First-principles data

Crystal & System & Theory & Remark & Decadic logarithm of the uptake rate ratio r(Cu(111))/r(SiOCH) at 250 °C & Decadic logarithm of the uptake rate ratio r(Cu(111))/r(SiOCH) at 350 °C \\
\hline
Cu(111) (bare) versus SiOCH, represented by methylated amorphous SiO$_2$ with 2.8 Si–CH$_3$ and 1.4 OH per nm² & initial uptake of bis(ethylcyclopentadienyl)ruthenium after the inhibitor butylphosphonic acid (100 Pa; a layer with a one-molecule gap in each cell wherever it stays, which leaves SiOCH with none), under 10 Pa of precursor & transition-state theory on rev-vdW-DF2//r2SCAN+rVV10 (no better than guessing on published processes) & this method missed its lab check on sticking probabilities; first steps on ideal surfaces, not a film's selectivity; one patch of a glass that a learned potential made; the slab may have a lower form; this approach missed its lab check on selectivity; uptake on Cu(111) is rough; uptake on SiOCH may be too high & -10.1 & -9.0 \\